Calculations on the recoil ejection of Al from the surface of hydroxylated α-Al2O3(0001), with 15.3 bridging OH per nm² (kick along the outward normal to the Al atom, which has 6 Al-O bonds to the surface and lies 1.76 Å below the highest atom, 1.37 nm² cell at 0 K, one trajectory after a recoil of 8.111 eV, the departing fragment being the kicked atoms with any ligands that hung on them, less any that have broken away) with r2SCAN molecular dynamics (remark: may be off, as the trajectory didn't conserve energy well) yield a kinetic energy of the departing fragment along the normal (at 144.17 fs) of 1.31 eV, a kinetic energy of the departing fragment along the normal (at 160.67 fs) of 1.06 eV, a kinetic energy of the departing fragment along the normal (at 230.69 fs) of 0.26 eV and a kinetic energy of the departing fragment along the normal (at 259.24 fs) of 0.36 eV.
Calculations on the recoil ejection of Al(NH3) from the surface of AlN(0001) with a 75:25 NH2/NH3 termination of the top Al atoms (Al(NH3) launched outward along the surface normal with 23.66 eV, all its atoms at one velocity, 3 Al-N surface bonds, Al 2.54 Å below the highest atom, 1.00 nm² cell at 0 K, single run, the outgoing fragment being the kicked atoms with any ligands still hanging on, minus any that broke away) with r2SCAN molecular dynamics yield a kinetic energy of the departing fragment along the normal (at 44.68 fs) of 9.52 eV, a kinetic energy of the departing fragment along the normal (at 52.27 fs) of 9.11 eV, a kinetic energy of the departing fragment along the normal (at 60.22 fs) of 8.52 eV, a kinetic energy of the departing fragment along the normal (at 88.57 fs) of 1.38 eV and a kinetic energy of the departing fragment along the normal (at 105.07 fs) of 1.06 eV.